Computed values

At the transition-state theory on HSE06-D3(BJ)//r²SCAN+rVV10 with a ωB97M-V cluster correction level, the etch step (*Ge)(*GeF)(*Si)SiF + HF(g) → (*GeF)(*Si)SiF2 + *GeH (HF breaking the Si-Ge back bond) on F-terminated Si₀.₅Ge₀.₅(100)-(2×1) with one F per dimer atom (1.22 nm² surface cell, reaction at Si breaking its 2.39 Å bond, initial-state bond distances 1.59 Å (F), 2.35 Å (Si), 2.39 Å (Ge) and 2.47 Å (Ge)) (remark: r2SCAN+rVV10 missed its lab check on barriers; one random arrangement of the alloy) shows a log10 of the rate of crossing the barrier in s⁻¹ (from the gas at 1 Torr, per free site, 25 °C) of -16.6, a log10 of the rate of crossing the barrier in s⁻¹ (from the gas at 1 Torr, per free site, 250 °C) of -8.2, a log10 of the rate of crossing the barrier in s⁻¹ (from the gas at 1 Torr, per free site, 600 °C) of -3.6, a log10 of the rate constant of crossing the barrier in s⁻¹ (from the adsorbed state, 25 °C) of -14.4, a log10 of the rate constant of crossing the barrier in s⁻¹ (from the adsorbed state, 250 °C) of -2.9 and a log10 of the rate constant of crossing the barrier in s⁻¹ (from the adsorbed state, 600 °C) of 3.3.
At the transition-state theory on HSE06-D3(BJ)//r²SCAN+rVV10 with a ωB97M-V cluster correction level, the etch step H2O2(g) → H2O (near the surface, with no covalent bond to it) + O (on the site's own Si and its neighbour Si), with the surface's Si-Si (the named bond) parted (the first reaction of H2O2 near the Si-Si dimer bond of (*O)(*Si)(*SiH)SiH; O inserted in one of its back bonds) on Si(100)-(2×1):H with one H on each dimer atom (1.18 nm² supercell) (remark: r2SCAN+rVV10 missed its lab check on barriers; another bond may react more easily) shows a log10 of the rate of crossing the barrier in s⁻¹ (from the gas at 1 Torr, per free site, 25 °C) of -12.0, a log10 of the rate of crossing the barrier in s⁻¹ (from the gas at 1 Torr, per free site, 250 °C) of -5.9, a log10 of the rate of crossing the barrier in s⁻¹ (from the gas at 1 Torr, per free site, 600 °C) of -2.4, a log10 of the rate constant of crossing the barrier in s⁻¹ (from the adsorbed state, 25 °C) of -6.5, a log10 of the rate constant of crossing the barrier in s⁻¹ (from the adsorbed state, 250 °C) of 1.5 and a log10 of the rate constant of crossing the barrier in s⁻¹ (from the adsorbed state, 600 °C) of 5.8.
According to transition-state theory on ωB97M-V//r²SCAN+rVV10, the etch step (*O)3Si(OH) + H2O(g) → (*O)2Si(OH)2 + *OH (H2O breaking the Si-O back bond) on amorphous SiO₂ with an OH coverage of 4.1 nm⁻² (1.45 nm² cell, Si site starting with 1.60, 1.63, 1.64 and 1.64 Å bonds to O) (remark: r2SCAN+rVV10 missed its lab check on barriers; a higher saddle may lie on the way; one patch of a glass that a learned potential made; one site of one small amorphous model; the surface is metastable, as it has a lower form) has a log10 of the rate of crossing the barrier in s⁻¹ (from the gas at 1 Torr, per free site, 25 °C) of -16.3, a log10 of the rate of crossing the barrier in s⁻¹ (from the gas at 1 Torr, per free site, 250 °C) of -8.6, a log10 of the rate of crossing the barrier in s⁻¹ (from the gas at 1 Torr, per free site, 600 °C) of -4.4, a log10 of the rate constant of crossing the barrier in s⁻¹ (from the adsorbed state, 25 °C) of -14.1, a log10 of the rate constant of crossing the barrier in s⁻¹ (from the adsorbed state, 250 °C) of -2.7 and a log10 of the rate constant of crossing the barrier in s⁻¹ (from the adsorbed state, 600 °C) of 3.3.
According to transition-state theory on RPBE//r²SCAN+rVV10, the etch step PF3(g) → F (on 1 Ge) + PF2 (on 1 Ge) (PF3 breaking its P-F bond) on pristine Ge(100) in the p(2×2) asymmetric-dimer structure (cell area 1.28 nm²) (remark: not checked against measurements; a higher saddle may lie on the way) has a log10 of the rate of crossing the barrier in s⁻¹ (from the gas at 1 Torr, per free site, 25 °C) of -8.9, a log10 of the rate of crossing the barrier in s⁻¹ (from the gas at 1 Torr, per free site, 250 °C) of -4.4 and a log10 of the rate of crossing the barrier in s⁻¹ (from the gas at 1 Torr, per free site, 600 °C) of -1.8.
According to transition-state theory on RPBE//r²SCAN+rVV10, the ligand transfer F* + NbCl5 → Cl* + NbFCl4, which hands Cl to a top Hf atom (originally bonded to 5 F and 3 O) on fluorine-terminated m-HfO₂(1̄11) with a F surface density of 18.3 nm⁻² (1.31 nm² supercell) (remark: r2SCAN+rVV10 missed its lab check on barriers; a higher saddle may lie on the way; the products lie above the transition state; the starting site has a lower form; the surface is metastable, as it has a lower form; this method's largest rise lies between other states) has a log10 of the rate of crossing the barrier in s⁻¹ (from the gas at 1 Torr, per free site, 150 °C) of -24.2, a log10 of the rate of crossing the barrier in s⁻¹ (from the gas at 1 Torr, per free site, 250 °C) of -19.8 and a log10 of the rate of crossing the barrier in s⁻¹ (from the gas at 1 Torr, per free site, 350 °C) of -16.7.